HSE06 gives the O-site N dopant in amorphous InGaZnO (In/Ga/Zn = 5/1/6) (O site, d(O–In) = 1.99, 2.19, 2.20, 2.24 Å in the pristine structure) (remark: a learned potential made the glass; not checked against measurements, and a related check on crystals missed; one site in one model) a (+1/-1) charge transition level above the VBM of 1.09 eV.
HISS predicts that interstitial O in bixbyite In2O3 [Ia-3] (net spin 1 μB at charge -1 and 0 μB at charge -2) (remark: one charge is never the lowest (negative U); this method missed its lab check) has a (-1/-2) charge transition level above the VBM of 2.45 eV and a (-1/-2) charge transition level below the CBM of 1.09 eV.
r2SCAN gives Ge on C's site next to a vacancy of C in C [Fd-3m] (net spin 1 μB at charge -1 and 0 μB at charge -2) (remark: this method missed its lab check) a (-1/-2) charge transition level above the VBM of 2.38 eV and a (-1/-2) charge transition level below the CBM of 1.98 eV.
r²SCAN with HSE06 band edges gives interstitial Cl in monoclinic Ga₂O₃ (remark: a lower state may be missing; the host's gap may be too narrow) a (+1/-1) charge transition level above the VBM of 2.79 eV and a (+1/-1) charge transition level below the CBM of 1.40 eV.
DD-r²SCAN gives the As–H complex (As_{Si}–Hᵢ) in low quartz (SiO₂) (total magnetic moment 0 μB for q = +2 and 1 μB for q = +1) (remark: it has rearranged away from the named sites; one charge is never the lowest (negative U); the pair isn't bound at some charges) a (+2/+1) charge transition level above the VBM of 4.71 eV and a (+2/+1) charge transition level below the CBM of 5.87 eV.
DD-r²SCAN gives the Ga–In complex (Ga_{Si}–In_{Si}) in c-Si (ground-state structure at each charge state q) (remark: the pair may not be bound) a (-1/-2) charge transition level above the VBM of 1.07 eV, a linear pressure coefficient of ε(-1/-2) − E_VBM of -3 meV/GPa and a pressure coefficient of the (-1/-2) transition level relative to the conduction band, as depth below the CBM of -14 meV/GPa.
HSE06 predicts that B-site Bi in h-BN [P6₃/mmc] (remark: spin-orbit coupling matters here, and is left out; the host's gap may be too narrow) has a (+1/0) charge transition level above the VBM of 0.35 eV, a (+1/0) charge transition level below the CBM of 5.16 eV, a (0/-2) charge transition level above the VBM of 4.82 eV and a (0/-2) charge transition level below the CBM of 0.69 eV.
r²SCAN+rVV10 with HSE06 band edges predicts that Sb-site Na in antimonselite (Sb₂Se₃) (at the 4c position, 6 × Se at ⟨d⟩ = 2.95 Å) has a (0/-2) charge transition level above the VBM of 0.38 eV and a (0/-2) charge transition level below the CBM of 1.03 eV.
DD-r²SCAN gives N on O's site in monoclinic HfO2 [P21/c] (on the O site with 3 Hf neighbours at a mean 2.08 Å, net spin 0 μB at charge +3 and 1 μB at charge +2, in a metastable form at charge +2) (remark: one charge is never the lowest (negative U)) a (+3/+2) charge transition level above the VBM of 1.68 eV and a (+3/+2) charge transition level below the CBM of 4.90 eV.
HSE06 + a hydrogenic model with r²SCAN's band mass predicts that Sn-site Ta in tetragonal rutile SnO₂ (remark: spin-orbit coupling matters here, and is left out; less sure for a partly filled d or f shell; the host's gap may be too narrow; this method missed its lab check) has a (+1/0) charge transition level above the VBM of 2.84 eV and a (+1/0) charge transition level below the CBM of 0.03 eV.
rev-vdW-DF2 predicts that Nb on W's site beside an adatom of H in free-standing monolayer 2H-WS2 (remark: the same atoms are lower as another defect; such values missed their lab check) has a (0/-1) charge transition level above the VBM of 2.00 eV, a (0/-1) charge transition level below the CBM of -0.13 eV and a (0/-1) charge transition level relative to the vacuum level of -3.93 eV.
DD-r²SCAN gives the Si–vacancy complex (Si_{In}–V_{Ga}) in CuAu-I ordered InGaAs₂ [P4̄m2] (ordered alloy, ground-state structure in each charge state) (remark: not checked against measurements) a (0/-1) charge transition level above the VBM of 0.12 eV, a linear pressure coefficient of ε(0/-1) − E_VBM of -10 meV/GPa and a pressure coefficient of the (0/-1) transition level relative to the conduction band, as depth below the CBM of 109 meV/GPa.
rev-vdW-DF2 gives an extra S atom on the Se side of free-standing Janus monolayer WSSe in the 2H phase (remark: the same atoms are lower as another defect; such values missed their lab check) a (0/-1) charge transition level above the VBM of 1.92 eV, a (0/-1) charge transition level below the CBM of -0.18 eV and a (0/-1) charge transition level relative to the vacuum level of -3.72 eV.
HSE06 gives the Si–vacancy complex (Si_{N}–V_{N}) in beta-Si₃N₄ [P6₃/m] (on N bonded to 3 Si at 1.73 Å on average and N bonded to 3 Si at 1.74 Å on average, magnetization 1 μB per cell at charge +1 and 0 μB per cell at charge 0, not the lowest-energy form at charge 0) a (+1/0) charge transition level above the VBM of 1.99 eV and a (+1/0) charge transition level below the CBM of 3.78 eV.
G0W0@r²SCAN + r²SCAN relaxation energies predicts that O-site P in HfZrO₄ [P1̄] (ordered alloy, Wyckoff 2i, site environment 1 Hf + 2 Zr + 1 O, d_avg = 2.20 Å) (remark: the host's gap may be too narrow; not converged with the cell's size; not checked against measurements) has a (+3/+1) charge transition level above the VBM of 3.03 eV and a (+1/-1) charge transition level above the VBM of 3.53 eV.
DD-r²SCAN predicts that Al-site Mo in α-Al₂O₃ [R3̄c] (ground-state structure at each charge state q) (remark: not checked against measurements) has a (+1/0) charge transition level above the VBM of 4.30 eV, a linear pressure coefficient of ε(+1/0) − E_VBM of 8 meV/GPa and a pressure coefficient of the (+1/0) transition level relative to the conduction band, as depth below the CBM of 42 meV/GPa.